DFT results

| Formula | System | Method | Remark | Result |
|---|---|---|---|---|
| slab model of the orthorhombic Pca21 ZrO₂ (111) surface (free-standing, 6 cation layers) | polar c axis, 1×2 cell, 2 OH⁻ on the P+ face and 2 H⁺ on the P− face, 2 Al_Zr + 1 V_O per 92 Å² cell, Al in the outermost cation layer of the P+ face | one-shot HSE06 on r2SCAN+rVV10 orbitals and geometries | not checked against measurements; includes a lasting rearrangement of the host | ΔE_sol vs. corundum and monoclinic ZrO₂ 0.203 eV per Al |
| (0001)-cut slab of B4 (wurtzite, P63mc) GaN with 7 cationic layers and vacuum on both sides | 2×2 cell, 3 OH⁻ on the positive face and 3 H⁺ on the negative face, 1 Al substituting Ga per 35 Å² cell, dopants in the middle layers | LDA on r2SCAN+rVV10 geometries | not checked against measurements | solution energy (taking up wurtzite AlN and giving off wurtzite GaN) 0.067 eV per Al |
| unsupported (001) nanosheet comprising 6 cationic layers of antipolar Pbca-HfO₂ | indices based on a 10.0 × 5.2 × 5.0 Å unit cell, no adsorbates, 2 Al_Hf + 1 V_O per 52 Å² cell, dopants at the slab center | one-shot HSE06 on r2SCAN+rVV10 orbitals and geometries | not checked against measurements; the doped film is only metastable | ΔE_sol vs. corundum and monoclinic HfO₂ 1.358 eV per Al |
| free-standing (110)-cut membrane of rutile-structured GeO₂ (P42/mnm) comprising 6 cationic layers | 2 × 1 lateral supercell, no passivation, Al_Ge ×2 and V_O ×1 per 36 Å² cell, dopants in the outermost cation plane | r2SCAN on r2SCAN+rVV10 geometries | not checked against measurements | solution energy (taking up corundum and giving off rutile GeO2) 0.236 eV per Al; ΔE_vac(doped) − ΔE_vac(undoped) with ΔE_vac taken as dopant-side face minus far face -0.73 eV |